Calculated properties

an isolated pair of neutral H and Sr atoms (lowest electronic state found, relative to the separate atoms) was studied in scalar-relativistic MP2 (remark: not checked against measurements), where its interaction energy (1.3 Å apart) equals 3.386 eV, its interaction energy (1.4 Å apart) equals 1.857 eV, its interaction energy (1.5 Å apart) equals 0.729 eV and its interaction energy (1.6 Å apart) equals -0.091 eV.
dissociative ionization of gaseous SnFCl₂ into SnFCl + Cl⁺ + 2 e⁻ by electron impact was studied in ωB97M-V//ωB97X-D3(BJ) (remark: not checked against measurements), where its thermochemical threshold energy at 0 K equals 14.70 eV.
C:ZrO₂ in the antipolar Pbca phase, 12.5 cation% C (stress-free, one quasi-random Zr28C4O64 cell) was studied in r²SCAN+rVV10 (remark: not checked against measurements), where its shortest edge of the pseudocubic cell equals 5.026 Å, its middle edge of the pseudocubic cell equals 5.124 Å and its longest edge of the pseudocubic cell equals 5.288 Å.
Within scalar-relativistic r²SCAN, a neutral Cl atom interacting with a neutral Ti atom in vacuum (lowest electronic state found, spin-unrestricted) is found to have an expectation value of S² (1.1 Å apart) of 8.75, an expectation value of S² (1.2 Å apart) of 0.75, an expectation value of S² (1.3 Å apart) of 0.76, an expectation value of S² (1.4 Å apart) of 0.76, an expectation value of S² (1.5 Å apart) of 0.77 and an expectation value of S² (1.6 Å apart) of 0.79.
Within ωB97M-V//r²SCAN+rVV10, MgCp2 adsorbed on Si0.5Ge0.5(100)-(2×1), with one Cl on each dimer atom (coverage 0.82 per nm², reacted: MgC10H10Cl (with Cl from the surface, on Cl and Si), 3 Mg-C and 1 C-H bonds opened and 1 C-H bond formed) (remark: not checked against measurements; one random arrangement of the alloy; other products may be lower) is found to have a reactive adsorption energy from the gas (negative if exothermic) of -0.83 eV.
Within ωB97M-V/SMD//B3LYP-D4, aqueous Si(NH2)(OH)2-OSiH3 (before any attack on the bond shown by the dash) is found to have a Si-O Wiberg bond order (bond to the leaving group) of 0.70, an intrinsic atomic orbital charge on the central Si of 1.91 e, an intrinsic atomic orbital charge on the leaving O of -1.03 e, a HOMO energy of -10.074 eV and a LUMO energy (may be a diffuse state) of 0.682 eV.
the CoSi₂(111) surface reaction SiH₂N(C(CH₃)(NCH(CH₃)₂))(CH(CH₃)₂) → iPr-amd + SiH₂ (Si termination, all species adsorbed) (iPr-amd: N,N'-diisopropylacetamidinate) was studied in RPBE//rev-vdW-DF2, where its activation barrier from the adsorbed reactant equals 1.06 eV.
An O atom (bonded to 3 In; 3.55 Å from the defect) at interstitial H (charge -1; as H on metal; nearest metals In at 2.0 Å, In at 2.0 Å, In at 2.5 Å, In at 3.0 Å and Zn at 3.1 Å) in amorphous In-Ga-Zn oxide (In:Ga:Zn = 10:1:1) was studied in HSE06 on r²SCAN geometries (remark: such values missed their lab check; a learned potential made the glass; usually not the lowest form at this charge), where its quadrupole coupling C_Q of ¹⁷O equals 4.21 MHz.
Within r²SCAN ΔSCF on r²SCAN+rVV10 geometries, a C atom (bonded to 2 F and C, and to Si of the surface; one of 2 alike) of intact adsorbed hexafluorobutadiene on bare NiSi(010), in the setting Pnma, whose b is the shortest axis (coverage 0.89 per nm²) (remark: not checked against measurements; the thin slab distorts; the surface is metastable, as it has a lower form; at best metastable, as a reacted form is lower) is found to have a core-level C 1s binding-energy shift (relative to C bonded to 2 F and C in gaseous C4F6, after adding the adsorbate-free surface's work function) of -3.05 eV, an initial-state part of the C 1s shift (relative to C bonded to 2 F and C in gaseous C4F6, after adding the adsorbate-free surface's work function) of -0.70 eV and a final-state (screening) part of the C 1s shift (relative to C bonded to 2 F and C in gaseous C4F6, after adding the adsorbate-free surface's work function) of -2.35 eV.
The reaction Ru(chd)(CO)3 → Ru(chd)(CO)3* (between the inhibitors; Ru(chd)(CO)3 = tricarbonyl(1,3-cyclohexadiene)ruthenium) at a full inhibitor layer of trimethoxy(propyl)silane (bound by Si(nPr)(OMe)3 → SiC6H15O3* + ½ H2; 1.9 per nm²) on clean Ru(0001) surface (1.57 nm² cell, gas at 10 Pa) was studied in transition-state theory on rev-vdW-DF2//r²SCAN+rVV10 (remark: not checked against measurements; from a constrained structure, not a true saddle; the inhibitors move aside, over an unknown barrier; the top may be a constrained point on the way into the layer; with estimated vibrations), where its log10 of the rate constant of the reaction from the adsorbed state in s⁻¹ (250 °C) equals -2.9.
Within RPBE, the vacancy-mediated jump of one Co solute atom into an adjacent vacant Ag site in Ag (metallic silver) [Fm3̄m] (2.9 Å jump with fractional vector 0, 0.5, 0.5) (remark: not checked against measurements) is found to have an energy barrier of 0.56 eV.
The reaction butanal → C4H7O* + H* (by C-H scission) on Cu2O(100) with 5.6 bridging OH per nm² (a model of copper's native oxide) (1.43 nm² cell) was studied in optB88-vdW//r²SCAN+rVV10 (remark: not checked against measurements), where its reaction energy (from the separated reactants to the adsorbed products, with the surface annealed) equals -0.22 eV.
Within HSE06//r²SCAN+rVV10, the reaction 1/2 Cl2(g) → Cl(surface) on Cl/GaAs(110) with 8.9 Cl atoms nm⁻² adsorbed on the originally clean surface (1.35 nm² cell) (remark: r2SCAN+rVV10 missed its lab check on metals; a rebuilt layer, which a real surface needn't reach) is found to have a mean reaction energy (from zero up to this coverage) of -1.59 eV and a mean reaction energy (from 5.9 per nm² up to this coverage) of -1.22 eV.
gaseous MoF2Cl3 (name: trichlorodifluoromolybdenum) was studied in ωB97X-D3(BJ), where its Mo-F distance (center to ligand) equals 1.800 Å, its shortest Mo-Cl distance (center to ligand) equals 2.207 Å, its longest Mo-Cl distance (center to ligand) equals 2.283 Å, its smallest Cl-Mo-Cl angle equals 92 degrees, its largest Cl-Mo-Cl angle equals 176 degrees and its smallest Cl-Mo-F angle equals 89 degrees.
RhCl(CO)₂* + Si* -> Rh(CO)₂* + SiCl* on Rh (211) was studied in harmonic transition-state theory on optB88-vdW//rev-vdW-DF2 (remark: the same calculation in rev-vdW-DF2 missed its lab check on barriers; the barrier may be too low, as DFT didn't follow the whole path; a much lower path may exist), where its log10 of the forward rate constant in s⁻¹ (200 °C, per site at unit coverages) equals -3.0, its log10 of the forward rate constant in s⁻¹ (300 °C, per site at unit coverages) equals -0.3, its log10 of the forward rate constant in s⁻¹ (400 °C, per site at unit coverages) equals 1.6 and its log10 of the backward rate constant in s⁻¹ (300 °C, per site at unit coverages) equals -1.2.
the B20 CoSi(001) / 7 atomic planes of N-terminated rock-salt TaN(111) / B20 CoSi(001) junction (listed from the bottom up, matched at 5:12:5 surface cells, strained by up to 2.7%, each crystal's close-packed rows turned from the last one's by 7° then 7°) was studied in r2SCAN (remark: this method missed its lab check; an idealized interface; a layer is distorted or partly rebuilt; a lower structure may exist), where its work of adhesion (between the lower CoSi and the TaN) equals 0.55 J/m² and its work of adhesion (between the TaN and the upper CoSi) equals 1.47 J/m².
aqueous Si–N hydrolysis of the Si(OH)₃-N(SiH₃)₂ cluster model of SiN_x with water as the attacking species (3 further explicit waters, in pure water, associative path) was studied in DLPNO-CCSD(T)/CBS//B3LYP-D4 plus ωB97M-V/SMD solvation (remark: this method missed its lab check; the change with temperature is unreliable; ωB97M-V's Si-N barriers are far below those from measured etch rates), where its log10 of the Eyring rate per bond in s⁻¹ (80 °C, in pure water) equals -5.8 and its log10 of the Eyring rate per bond in s⁻¹ (160 °C, in pure water) equals -4.3.
gaseous GeH3(CF3) (name: (trifluoromethyl)germane) was studied in r²SCAN-D4//ωB97X-D3(BJ) (remark: not checked against measurements), where its vertical ionization energy equals 11.48 eV and its adiabatic ionization energy equals 10.22 eV.
the 6-cation-layer free-standing (001) slab of C2/m θ-Al₂O₃ (indexed on a 11.8 × 2.9 × 5.6 Å cell, 2×1 cell, with 2 H2O taken up on each face per 34 Å² cell) was studied in PBEsol on r²SCAN+rVV10 geometries (remark: not checked against measurements), where its energy relative to the bulk α (corundum, R-3c) phase and free H2O at 0 K equals 50.5 meV per cation and its energy of the crystal that it was cut from relative to the bulk α (corundum, R-3c) phase equals 94.7 meV per cation.
Boron replacing germanium in alpha-quartz germanium(IV) oxide (charge +1, spin 1, about C1 symmetry, nucleus: Ge with 4 O at 1.73 to 1.81 Å, 3.35 Å from the atom with the most spin) was studied in DD-PBE0 on HSE06 geometries (remark: a lower, rearranged state exists), where its quadrupole coupling eQVzz/h of ⁷³Ge equals -37.5 MHz and its net spin on the atom (in its Voronoi cell) equals -0.005 electrons.
wurtzite-structure ZnO with 12.5% cation-site occupancy by lanthanum and 6.25% charge-compensating metal-site vacancies (stress-free, one quasi-random Zn39La6O48 cell, single domain) was studied in HSE06 (remark: the same calculation in r2SCAN+rVV10 missed its lab check; uncertain, as one strain is very soft), where its piezoelectric constant d33 equals 12.5 pm/V, its piezoelectric constant d31 equals -5.9 pm/V and its piezoelectric constant d15 equals -12.7 pm/V.
Within r2SCAN, an O atom (bonded to 1 In and 2 Ga; to 1 In and 3 Ga without the defect; 3.58 Å from the defect) at interstitial H (charge -1; as a hydroxyl; nearest metals In at 2.6 Å, Ga at 2.6 Å, In at 2.6 Å, Ga at 2.9 Å and Ga at 3.3 Å) in amorphous In-Ga-Zn oxide (In:Ga:Zn = 1:2:1) (remark: not checked against measurements; a learned potential made the glass; metals trap two of the electrons, and in HSE06 such forms are almost never as stable as charge +1; includes a lasting rearrangement of the glass; without the cell's charged background, about 0.2 eV higher per unit of positive charge; with the core hole its sign may differ) is found to have an initial-state O 1s binding-energy shift (relative to its element's mean in the defect-free film) of -0.27 eV and an initial-state O 1s binding-energy shift (relative to the same atom without the defect) of -0.04 eV.
Within r²SCAN on r²SCAN+rVV10 geometries, a C atom (in a molecule with no bond to the surface; bonded to 2 C and N) of intact adsorbed aniline on Si(100)-(2×1), with one OH and one H on each dimer, and every OH on the same side of the row (coverage 0.85 per nm²) is found to have a Bader charge of C (ground state) of 0.38 e, a Bader charge of C (with the core hole, counting its charge) of -0.86 e and an adsorbate's gain of Bader electrons with the core hole (which overstates the charge transfer) of 0.07.
A Cl atom (in Cl2Mo; bonded to Mo, and to W of the surface; one of 2 alike) of reacted MoOCl4 (split into Cl2Mo (on W), O (on W) and 2 × Cl (on W)) on clean W(110) surface (coverage 0.88 per nm²) was studied in r²SCAN+rVV10 (remark: other products may be lower), where its bond length Cl-Mo equals 2.40 Å, its bond length Cl-W (to the surface) equals 2.55 Å and its height above the adsorbate-free surface's top heavy atom equals 2.7 Å.
the elementary step SiFI₃* + * → SiI₃* + F* on tetragonal MoSi₂(112) with Si termination was studied in optB88-vdW//rev-vdW-DF2 (remark: the same calculation in rev-vdW-DF2 missed its lab check; the path may rise further; a lower path, on which other bonds change too, may exist; the barrier may be far too high, as the path may not begin at the reactant's lowest pose; only an estimate, as no saddle converged), where its energy of the transition state relative to the gas-phase reactant equals -0.02 eV.
Within HISS, F_i in a-InGaZnO₄ (at a site where it rests at charge -1 as a fluoride ion, with F bonded to In at 2.12 Å, Zn at 2.23 Å, In at 2.28 Å, Fermi level at the conduction band minimum, against ½F2) (remark: a learned potential made the glass; not checked against measurements; one site in one model; includes a lasting rearrangement of the glass) is found to have a formation energy (charge -1) of -4.01 eV.
Within HSE06-D3(BJ)//r²SCAN+rVV10, the reaction Cl(g) + H* → HCl(g) (abstraction by a radical) at a surface Ge atom next to Ge on hydrogen-terminated Si(001)-2×1 surface (2.36 nm² cell) (remark: r2SCAN+rVV10 missed its lab check on barriers; no saddle was found) is found to have an overall barrier (largest rise from any state to a later one, desorption included) of 0.26 eV.
SiHI₃ bound to the Si-terminated (210) face of TiSi (unit cell with b < c < a) was studied in RPBE//rev-vdW-DF2 (remark: the same calculation in rev-vdW-DF2 missed its lab check; an adsorbate has partly split; some starts fell apart, so it may be short-lived), where its adsorption energy (negative if bound) equals -0.49 eV and its formation energy (against HI(g), SiH4(g) and H2(g)) equals -2.30 eV.
the reaction ZrCp2* + H* → Zr(Cp)* + CpH* on Si-terminated ZrSi2(021) (axes c < a < b) was studied in harmonic transition-state theory on r²SCAN+rVV10//rev-vdW-DF2 (remark: the same calculation in rev-vdW-DF2 missed its lab check on barriers; the path may rise further; only an estimate, as no saddle converged), where its log10 of the forward rate constant in s⁻¹ (200 °C, per site at unit coverages) equals -7.1, its log10 of the forward rate constant in s⁻¹ (300 °C, per site at unit coverages) equals -3.4, its log10 of the forward rate constant in s⁻¹ (400 °C, per site at unit coverages) equals -0.8 and its log10 of the backward rate constant in s⁻¹ (300 °C, per site at unit coverages) equals -4.3.
An O atom (bonded to 1 Ga and 3 Zn; 2.79 Å from the defect) at an O vacancy holding two H (charge +2; as one H on metal and a hydroxyl; the missing O was bonded to 1 In, 1 Ga and 2 Zn; nearest metals In at 2.0 Å, Zn at 2.2 Å, Zn at 2.4 Å, Ga at 2.6 Å and Zn at 3.5 Å) in amorphous phase of In-Ga-Zn-O with 1:1:2 cation stoichiometry was studied in r2SCAN (remark: such values missed their lab check; a learned potential made the glass; includes a lasting rearrangement of the glass; the sign means little, as η is near 1), where its quadrupole coupling C_Q of ¹⁷O equals -3.26 MHz and its field-gradient asymmetry η equals 0.91.
interstitial H in amorphous Ga-Zn-O with an Ga/Zn atomic ratio of 1/1 (charge +1, as a hydroxyl whose O is bonded to Zn at 1.96 Å, Zn at 2.04 Å, Zn at 2.12 Å, with the next O 1.9 Å from H) was studied in r2SCAN (remark: a learned potential made the glass; this method's wavenumbers just missed their lab check), where its harmonic O-H stretch wavenumber equals 3469 cm-1, its O-H bond length equals 0.979 Å and its Bader charge of H equals 0.60 e.
the aqueous cleavage of the Zr-O bond of Zr(OH)3-OZr(OH)3 (a cluster model of ZrO2) by HO2⁻ (keeping its O-O bond) (3 further explicit waters, etchant at 1 mol/L, a path on which the metal first binds the new group) was studied in ωB97M-V/SMD//B3LYP-D4 (remark: this method missed its lab check; includes the metal's uptake of water; the metal may hold too few waters; forms with a further bridge, which can be much lower, were left out), where its Gibbs energy of the fourth transition state relative to the separated reactants (2 H transfers, 25 °C) equals -89.6 kJ/mol, its Gibbs energy of the fourth intermediate relative to the separated reactants (with the bond whole and a new group other than water on the metal, 25 °C) equals -134.0 kJ/mol, its Gibbs energy of the fifth transition state relative to the separated reactants (Zr-O breaks, 25 °C) equals -82.4 kJ/mol and its Gibbs energy of the product complex relative to the separated reactants (25 °C) equals -85.2 kJ/mol.